Calculated properties

Formula, Space group, Theory, Remark, Mean Fermi velocity [10⁵ m/s]
YbPb3, Pm-3m, r2SCAN+SOC, doubtful, 1.547
Au3Cu, Pm-3m, OFR2, -, 9.022